PBEsol on HSE06 geometries predicts that the gallium-sulfur pair (Ga_As–S_As) in ZB gallium arsenide (charge +1, spin 1, about Cs symmetry, nucleus: As with 4 Ga at 2.45 to 2.47 Å, 4.01 Å from the atom with the most spin, mean of 2 alike) (remark: the ground state is unsure; the isotropic part lacks core polarization; in a test radical the isotropic part was over 25% off the all-electron value) has an isotropic part of the ⁷⁵As hyperfine interaction of 13.8 MHz and a ⁷⁵As anisotropic HFCC (A∥ − A_iso)/2 of 10.7 MHz.